DFT results

At the r2SCAN+SOC level, magnesium orthostannate (space group No. 12) (+1.5% uniaxial strain parallel to [100]) shows a calculated smallest valence-to-conduction band gap at the same k-point of 3.466 eV.
According to hybrid DFT (HSE06), HP3-silicon disulfide (under 6 GPa pressure) has a calculated smallest valence-to-conduction band gap at the same k-point of 3.422 eV and a direction-averaged hole mass mh (harmonic mean) of 0.946 m_e.
At the PBE0 level, AlBN2 (space group P3m1) (+1.5% biaxial strain in the (0001) plane, other dimensions held) shows a calculated smallest valence-to-conduction band gap at the same k-point of 7.066 eV.
At the hybrid DFT (HSE06) level, ordered Hg0.4Zn0.6S0.2Se0.8 (space group No. 160) shows a calculated smallest valence-to-conduction band gap at the same k-point of 0.851 eV.